Heusler Co2MnGe
functional: r²SCAN+DMFT at 600 K with a fixed double counting, paramagnetic, with an assumed rate for phonons
paramagnetic-state thermoelectric power at 600 K from dynamical mean-field theory: -29 μV/K

Fe3GaAl (space group R-3m)
functional: r²SCAN+DMFT at 600 K with a fixed double counting, paramagnetic, with an assumed rate for phonons
paramagnetic-state thermoelectric power at 600 K from dynamical mean-field theory: -6 μV/K

Fe5Ga2Si (space group R-3m), double counting: fixed, bands: r2scan, kelvin: 600
functional: r²SCAN+DMFT at 600 K with a fixed double counting, paramagnetic, with an assumed rate for phonons
remark: sensitive to the assumed scattering
paramagnetic-state thermoelectric power at 600 K from dynamical mean-field theory: 29 μV/K

Mn3Ru (space group Fm-3m)
functional: r²SCAN+DMFT at 600 K with a fixed double counting, paramagnetic, with an assumed rate for phonons
paramagnetic-state thermoelectric power at 600 K from dynamical mean-field theory: -5 μV/K

Fe5B2 (space group Cmmm)
functional: r²SCAN+DMFT at 600 K with a fixed double counting, paramagnetic, with an assumed rate for phonons
paramagnetic-state thermoelectric power at 600 K from dynamical mean-field theory: -5 μV/K